Formula, Space group, System, Method, Remark, Change in the fault energy per 1% of sites (estimated for a dilute random solution) [mJ/m²]
Pt, Fm-3m, Os_Pt at the (111) CTB, r²SCAN, this method missed its lab check; the reference site may not be converged, -1.4
Hf, P63/mmc, substitutional S solute on the Hf site at the (0001) deformation fault (I2), r²SCAN, this method missed its lab check; the defect leaves one of the sites that were tried; a lower structure may be missing, -57.5
Ag, Fm-3m, Hf_Ag at the (111) CTB, r2SCAN (VASP), this method missed its lab check; no larger than its uncertainty, 0.3